First-principles data

A P_O center in alpha-quartz SiO2 [P3221] was studied in HSE06 (remark: the carriers may be the host's own; a charge may not be stable; the host's gap may be too narrow; not checked against measurements), where its ε(+3/+4) − E_v equals 0.72 eV and its E_c − ε(+3/+4) equals 7.10 eV.

A Fe_C center in C [Fd-3m] (most stable geometry for each charge state) was studied in r²SCAN (remark: one charge would lose its carrier to a band), where its ε(0/+1) − E_v equals -0.07 eV, its rate of change with pressure of E_T − E_V for the (+1/0) level equals -2 meV/GPa and its pressure coefficient of E_C − ε(+1/0) equals 7 meV/GPa.

Within DD-r2SCAN, the Te_Si-Sn_Si complex in diamond cubic Si (most stable geometry for each charge state) is found to have an ε(+1/+2) − E_v of 0.68 eV, a rate of change with pressure of E_T − E_V for the (+2/+1) level of -8 meV/GPa and a pressure coefficient of E_C − ε(+2/+1) of -9 meV/GPa.

Y on W's site beside an adatom of H in free-standing monolayer 2H-WS2 was studied in dielectric-dependent range-separated hybrid r2SCAN (remark: the same atoms are lower as another defect; such values missed their lab check), where its ε(-2/-1) − E_v equals 2.38 eV, its E_c − ε(-2/-1) equals 0.55 eV and its position of the -1/-2 defect transition level relative to E_vac equals -4.05 eV.